DFT results

Formula & System & Method & Remark & Result \\
\hline
SiO$_{2}$ on the {0001} faces of 4H-SiC & Si vacancy with added 3 H (charge -1; 3.4 Å into the 4H-SiC from the interface at the Si face (0001) of 4H-SiC; nearest its centre are H at 1.0 Å, H at 1.0 Å and H at 1.0 Å) in a stack & PBEsol on HSE06 geometries & atoms' shifts narrowly missed their lab check; one small model of the interface & mean initial-state C 1s core-level shift (CLS) in binding energy due to the defect for 3 atoms at 2.0 Å from its centre -0.75 eV; defect-induced initial-state ΔE$_{B}$(C 1s) for one atom at a distance of 2.3 Å from the defect center -1.91 eV; mean initial-state Si 2p core-level shift (CLS) in binding energy due to the defect for 3 atoms at 3.0 Å from its centre -0.40 eV; defect-induced initial-state ΔE$_{B}$(C 1s) for one atom at a distance of 3.0 Å from the defect center -0.18 eV; initial-state contribution to the defect-induced Si 2p binding-energy shift ΔE$_{B}$, averaged over 4 atoms 3.1 Å from the defect center (algebraically lower of 2 distinct shifts at that distance) -0.48 eV; defect-induced initial-state Si 2p binding-energy shift averaged over 2 atoms 3.1 Å from the defect center (higher-valued of 2 site types at that distance) -0.45 eV \\
amorphous HfO$_{2}$ capacitor with Ti$_{3}$AlC(001) electrodes & Ti vacancy (in the electrode's outer plane; nearest its centre are C at 2.1 Å, O at 2.2 Å and Ti at 2.8 Å) in a stack & PBEsol on r2SCAN geometries & atoms' shifts narrowly missed their lab check; one small model of the interface; the stack's own moments are left out & defect-induced initial-state ΔE$_{B}$(C 1s) for one atom at a distance of 2.1 Å from the defect center -0.18 eV; defect-induced initial-state ΔE$_{B}$(O 1s) for one atom at a distance of 2.2 Å from the defect center -0.62 eV; mean initial-state Ti 2p core-level shift (CLS) in binding energy due to the defect for 2 atoms at 2.8 Å from its centre -0.04 eV; defect-induced initial-state ΔE$_{B}$(Al 2p) for one atom at a distance of 2.8 Å from the defect center 0.02 eV; mean initial-state Ti 2p core-level shift (CLS) in binding energy due to the defect for 2 atoms at 3.0 Å from its centre -0.12 eV; defect-induced initial-state ΔE$_{B}$(Al 2p) for one atom at a distance of 3.0 Å from the defect center 0.05 eV \\